DFT results

- wurtzite aluminum nitride (P6_3mc), complex formed by a B dopant on an Al site and an O dopant on a N site, charge +1, Cs symmetry, local vibrational mode: the highest of 2: DFT-r2SCAN harmonic wavenumber 956 cm⁻¹, ω_harm (defect B: ¹¹B → ¹⁰B) 984 cm⁻¹
- alpha-aluminum oxide (R-3c), complex formed by a H interstitial defect and an O interstitial, charge -1, C1 symmetry, local vibrational mode: the 2nd highest of 5, a bend or wag of H across its bond to O: PBEsol at r2SCAN's lattice harmonic mode frequency ω (80-site supercell, Brillouin zone sampled at one point) 1269 cm⁻¹
- otherwise H-covered Si(001)-2×1, band of the wag of SiH2 bonded to two Si (mixed with the twist of SiH2 bonded to two Si; one mode per cell) at the reacting site after the step Si2H6(g) → Si2H5* + H* (at the two atoms of one dimer (bare Si and bare Si)), 2.4 nm² cell: r2SCAN+rVV10 (remark: the product may have lower forms) harmonic wavenumber 700 cm⁻¹, harmonic band position after H → D exchange 538 cm⁻¹
- HfO2 (Pca21), interstitial H next to interstitial O, charge +1, at a 3-fold site of O, C1 symmetry, local vibrational mode: the 4th highest of 4, a bend or wag of H across its bond to O: DFT-r2SCAN (remark: the structure may be metastable in r2SCAN; may lie within the host's longitudinal optical band) harmonic wavenumber 821 cm⁻¹
- dehydrated a-SiO2 with 1.4 free OH groups per nm² and strained, exposed Si atoms, band of the bend of OH bonded to Si (mixed with the Si-O stretch of OH bonded to Si; one mode per cell) at the reacting site before the step O-H* + SiMe3(NMe2) → O-SiMe3* + HNMe2, computational cell 1.5 nm² in area: DFT-PBEsol (remark: such values missed their lab check in r2SCAN+rVV10; one small patch, and a learned potential made the glass) harmonic wavenumber 832 cm⁻¹
- gaseous SiF2⁺, doublet, cation of: silicon difluoride: ωB97X-D3(BJ) harmonic vibrational wavenumber (mode 1 of 3, in increasing order) 292 cm⁻¹, harmonic vibrational wavenumber (mode 2 of 3, in increasing order) 938 cm⁻¹, harmonic vibrational wavenumber (mode 3 of 3, in increasing order) 1125 cm⁻¹
- β-Si3N4(0001) with 6.0 NH2 and 6.0 NH per nm², band of the umbrella of CH3 bonded to C (2 modes per cell) at the reacting site after the step N-H* + Hf(MeCp)2Me(OMe) → N-Hf(MeCp)2(OMe)* + CH4, 1.5 nm² cell: r2SCAN+rVV10 (remark: such values missed their lab check in r2SCAN+rVV10; the product may have lower forms) intensity-weighted ⟨ν̃_harm⟩ 1394 cm⁻¹
- HfZrO4 (HZO) (Pc), complex formed by a Ga dopant on a Hf site and a H interstitial defect, polar orthorhombic phase, Hf and Zr in alternate (001) planes, charge -2, C1 symmetry, local vibrational mode: the 3rd highest of 3: HSE06 at r2SCAN's lattice (remark: the structure may be metastable in r2SCAN) harmonic wavenumber 1123 cm⁻¹
- wurtzite gallium(III) nitride, complex formed by a Li dopant on a Ga site and a Si dopant on a Ga site, charge -1, Cs symmetry, local vibrational mode: the highest of 5 found about its light atoms, mainly a stretch of N-Si: HSE06 at r2SCAN's lattice (remark: further local modes may be missing) harmonic wavenumber 876 cm⁻¹
- 4H-silicon carbide, complex formed by a P dopant on a Si site and a C interstitial, 4H polytype, charge -1, C1 but nearly Cs symmetry, local vibrational mode: the highest of 3, an asymmetric C-C-P stretch: RPBE at r2SCAN's lattice harmonic wavenumber 1383 cm⁻¹
- clean Si0.5Ge0.5(001)-2×1, band of the antisymmetric deformation of GeH3 bonded to Si (2 modes per cell) at the reacting site after the step GeH4(g) → GeH3* + H* (at the two atoms of one dimer (bare Si and bare Si)), 2.5 nm² cell: r2SCAN+rVV10 (remark: the product may have lower forms) intensity-weighted ⟨ν̃_harm⟩ 877 cm⁻¹, harmonic band position after H → D exchange 624 cm⁻¹
- gaseous AsHF⁺, singlet, cation of: fluorohydridoarsenic: ωB97X-D3(BJ) harmonic vibrational wavenumber (mode 1 of 3, in increasing order) 826 cm⁻¹, harmonic vibrational wavenumber (mode 2 of 3, in increasing order) 890 cm⁻¹, harmonic vibrational wavenumber (mode 3 of 3, in increasing order) 2238 cm⁻¹
- (2×1)-reconstructed Ge(100) surface with each dimer capped by one OH and one H and all OH on the same side of the row, band of the Hf-N stretch of N bonded to two C and Hf (mixed with the rock of CH3 bonded to C; rock of CH3 bonded to N; the highest in wavenumber of 3 such; one mode per cell) at the reacting site after the step O-H* + Hf(NEtMe)4 → O-Hf(NEtMe)3* + HNEtMe, computational cell 1.3 nm² in area: r2SCAN+rVV10 (remark: the product may have lower forms) harmonic wavenumber 571 cm⁻¹, harmonic band position after H → D exchange 498 cm⁻¹
- gaseous SrBr2⁻, doublet, anion of: strontium dibromide: ωB97X-D3(BJ) harmonic vibrational wavenumber (mode 1 of 3, in increasing order) 44 cm⁻¹, harmonic vibrational wavenumber (mode 2 of 3, in increasing order) 174 cm⁻¹, harmonic vibrational wavenumber (mode 3 of 3, in increasing order) 210 cm⁻¹
- bare Ru(0001), band of the skeletal bend at N bonded to two C and two Ru (mixed with the skeletal bend at Ru bonded to N and 9 Ru; the 3rd highest in wavenumber of 3 such; one mode per cell) at the reacting site before the step NMe2* + H* → HNMe2 (earlier: HNMe2 dissociates at a bond to H), 1.0 nm² cell: r2SCAN+rVV10 (remark: such values missed their lab check in r2SCAN+rVV10) harmonic wavenumber 303 cm⁻¹, harmonic band position after H → D exchange 278 cm⁻¹
- hydroxylated tetragonal SrTiO3(001), SrO-ended, with 3.3 OH that bridge two Sr and 3.3 lattice OH per nm², band of the bend of OH bonded to two Sr (mixed with the skeletal bend at OH bonded to two Sr and Ti; 5 modes per cell), 1.2 nm² cell: r2SCAN+rVV10 (remark: such values missed their lab check in r2SCAN+rVV10; the real surface's full reconstruction is left out) intensity-weighted ⟨ν̃_harm⟩ 469 cm⁻¹, harmonic band position after H → D exchange 358 cm⁻¹
- cubic indium(III) oxide, complex formed by a F interstitial defect and a H interstitial defect, charge 0, C1 symmetry, local vibrational mode: the 3rd highest of 6, a bend or wag of H across its bond to O: PBEsol at r2SCAN's lattice harmonic wavenumber 877 cm⁻¹
- zinc-blende gallium(III) arsenide (F-43m), complex formed by a H interstitial defect and a H interstitial defect, charge 0, Cs but nearly D2d symmetry, local vibrational mode: the 2nd highest of 4, mainly a rattling of the whole H2 molecule: HSE06 at r2SCAN's lattice harmonic mode frequency ω (64-site supercell, Brillouin zone sampled at one point) 725 cm⁻¹
- gaseous MgFCl⁻, doublet, anion of: chlorofluoromagnesium: ωB97X-D3(BJ) harmonic vibrational wavenumber (mode 1 of 3, in increasing order) 148 cm⁻¹, harmonic vibrational wavenumber (mode 2 of 3, in increasing order) 350 cm⁻¹, harmonic vibrational wavenumber (mode 3 of 3, in increasing order) 610 cm⁻¹
- clean (110) surface of molybdenum, gain peak (mostly the wag of CH2 bonded to C and S) in the infrared difference spectrum (after less before, reacting groups only, field normal to the surface, 20 cm-1 line width) of the step EtSH → SEt* + H* (EtSH dissociates at a bond to H), computational cell 1.1 nm² in area: r2SCAN+rVV10 (remark: such values missed their lab check in r2SCAN+rVV10; the product may have lower forms) harmonic wavenumber 1238 cm⁻¹